PET-OMat-S (machine-learned potential) predicts that NiPt₃Si₄ (space group No. 6) has a lowest optical phonon frequency at Γ (imaginary shown as negative) of 41.81 cm^-1. rVV10 predicts that ordered W₀.₅Mo₀.₅SeTe (space group No. 187) (ε = +2.25% along [11̄00], all other strain components zero) has a lowest optical phonon frequency at Γ (imaginary shown as negative) of 19.96 cm^-1. PET-OMat-S+D3(BJ) (machine-learned potential) gives Al2TeSe (space group R3m) a lowest optical phonon frequency at Γ (imaginary shown as negative) of 26.74 cm^-1. DFT (PBE) predicts that NaMgAs (space group P4/nmm) (-0.75% uniaxial strain along [001]) has a lowest optical phonon frequency at Γ (imaginary shown as negative) of 81.08 cm^-1. DFT (PBE) gives TaHfO₄ (space group No. 115) a lowest optical phonon frequency at Γ (imaginary shown as negative) of -128.4 cm^-1. DFT (PBEsol) predicts that Ti2Si3C5 (space group P3m1) (at 10 GPa) has a lowest optical phonon frequency at Γ (imaginary shown as negative) of 76.74 cm^-1. PET-MAD-S 1.6 (machine-learned potential) predicts that ordered Ta₀.₅Nb₀.₅Si (space group No. 166) has a lowest optical phonon frequency at Γ (imaginary shown as negative) of 116.2 cm^-1. PET-OMat-S (machine-learned potential) predicts that ordered Hg₀.₅Zn₀.₅Al₃ (space group No. 123) has a lowest optical phonon frequency at Γ (imaginary shown as negative) of -32.21 cm^-1. DFT (PBEsol) gives Zn3GaN (space group Pm-3m) a lowest optical phonon frequency at Γ (imaginary shown as negative) of -96.26 cm^-1. DFT-LDA predicts that TaTi (space group No. 65) (with the lattice vectors of TiW) has a lowest optical phonon frequency at Γ (imaginary shown as negative) of 42.58 cm^-1. DFT (PBE) predicts that Al₃CuPt (space group No. 156) ((0001)-plane biaxial strain: +1%) has a lowest optical phonon frequency at Γ (imaginary shown as negative) of 100.8 cm^-1. PET-OMat-S (machine-learned potential) predicts that Al₂W₃Zr₃C₄ (space group No. 156) has a lowest optical phonon frequency at Γ (imaginary shown as negative) of 52.59 cm^-1. DFT (PBE) gives TiSiC2 (space group P63mc) (-0.8% biaxial strain in the (11-20) plane) a lowest optical phonon frequency at Γ (imaginary shown as negative) of 80.21 cm^-1. DFT-LDA gives CSi₂N₄ (space group No. 11) a lowest optical phonon frequency at Γ (imaginary shown as negative) of 152.3 cm^-1. MACE-MPA-0 (machine-learned potential) predicts that NbTaTiC₃ (space group No. 156) has a lowest optical phonon frequency at Γ (imaginary shown as negative) of 118.9 cm^-1. PET-OMat-S (machine-learned potential) predicts that TiBaTe₂H₂ (space group No. 25) has a lowest optical phonon frequency at Γ (imaginary shown as negative) of 62.64 cm^-1.